First-principles data

cubic SrTiO₃ (Pm-3m) containing 2.1×10²¹ cm⁻³ substitutional W on Ti sites (12.5% site fraction), neutral dopants on a regular lattice, r2SCAN cell of the dopant-free crystal, SOC off | DFT (r2SCAN) (remark: not checked against measurements) | avg. energy of the W d level in the CB (vs. VBM): 3.10 eV | E_min − E_VBM for the W d level in the conduction band: 2.69 eV | high-energy edge of the tungsten d level in the conduction band, measured from the top of the valence band: 3.52 eV | fractional occupation of the W d level in the conduction band: 22 % | fraction of the conduction-band W d level localized on W: 38 %